Simulation summary

Task: estimate the PBEsol on r2SCAN+rVV10 geometries result for SrTiO3 perovskite ((001) layer biaxially strained by -2%, I4cm space group, pseudocubic a axis no longer than b) (remark: not checked against measurements).
Answer: avg. O Born effective charge (BEC, aa component) -3.24 e, mean O BEC along b -3.24 e and mean oxygen Born dynamical charge along c -2.93 e

Q: What does r2SCAN+rVV10 give for the etch step (*O)3SiCl + HF(g) + HF(g) → (*O)3SiF + HCl(g) + HF(g) (HF replacing Cl, with a second HF as the proton's relay) on low-cristobalite SiO2(101) surface with 4.9 Cl per 100 Å² (1.63 nm² slab model)?
A: The ZPE(TS) − ZPE(adsorbed reactant) is -0.07 eV, the zero-point energy correction to the TS energy with respect to the isolated reactants is 0.06 eV, the zero-point vibrational energy (ZPVE) correction to the coadsorption energy of the two unreacted molecules is 0.13 eV and the zero-point correction ΔE_ZPE to the energy of reaction from isolated reactants to isolated products is -0.03 eV.